* ScS2 (space group P2_1/c, no. 14): DFT-PBEsol mean distance d_avg of the 9 nearest atoms from the Sc site 2.718 Å